Simulation summary

- Zn2PdHf (F-43m, cubic): WC near-Fermi-level density of states (DOS, window half-width ≈ 0.2 eV) 0.414 states/eV per atom, mean Fermi velocity ⟨v_F⟩ 4.789 10⁵ m/s
- RhMo2Nb3 (P4/mmm, tetragonal): GGA-PBEsol near-Fermi-level density of states (DOS, window half-width ≈ 0.2 eV) 0.689 states/eV per atom, G_VRH 74.62 GPa, E_Hill 202.3 GPa, C11 387.4 GPa, C12 173.6 GPa, C13 143.3 GPa
- GaCdBa (P63/mmc, hexagonal), keeping the BaCdSn lattice: HSE near-Fermi-level density of states (DOS, window half-width ≈ 0.2 eV) 0.965 states/eV per atom
- Hf3C2N (P-3m1, trigonal), +5.4% [0001]/[1-100] shear strain: rVV10 near-Fermi-level density of states (DOS, window half-width ≈ 0.2 eV) 0.164 states/eV per atom, strain energy per atom 21.74 meV/atom, τ 10.46 GPa
- AgAuZr2 (P4mm, tetragonal): r²SCAN near-Fermi-level density of states (DOS, window half-width ≈ 0.2 eV) 0.521 states/eV per atom, mean Fermi velocity ⟨v_F⟩ 4.941 10⁵ m/s, orientationally averaged unscreened plasma frequency 4.348 eV, basal-plane Drude plasma energy ħω_p 4.499 eV, intraband plasma frequency ω_p (E ∥ c) 4.030 eV, orientation-averaged ρλ product 14.00 10⁻¹⁶ Ω m²
- W3HfB4 (Pmm2, orthorhombic): r²SCAN near-Fermi-level density of states (DOS, window half-width ≈ 0.2 eV) 0.311 states/eV per atom
- GeSi6C (R3m, rhombohedral), +2.4% uniaxial deformation along [1-100]: BEEF-vdW near-Fermi-level density of states (DOS, window half-width ≈ 0.2 eV) 0.041 states/eV per atom, strain energy per atom 4.972 meV/atom, uniaxial stress (tension positive) 3.614 GPa
- SnRh6Mo (P4/mmm, tetragonal): HSE near-Fermi-level density of states (DOS, window half-width ≈ 0.2 eV) 0.456 states/eV per atom